film of HfZn2 on Si(110) by r2SCAN → interfacial energy γ 0.50 J/m²